compound, case, functional, remark, result
unmodified GaN (10-10) surface, "ordered monolayer of the amine C12H27N (R-NH2 → RNH2*, R = dodecyl), 4.06 molecules per nm², 2 per cell", BEEF-vdW on rev-vdW-DF2 geometries, "this kind of calculation missed its lab check; such changes were mostly too negative; protons moved, so the layer isn't quite the equation's product", "ΔΦ (vacuum level shift, no band bending) -1.75 eV"
pristine Ni(111), "ordered monolayer of the amine C18H39N (R-NH2 → RNH2*, R = octadecyl), 3.85 molecules per nm², 1 per cell", optB88-vdW on rev-vdW-DF2 geometries, this kind of calculation missed its lab check; such changes were mostly too negative; noisy by about 0.05 eV, coating-induced work function change -2.76 eV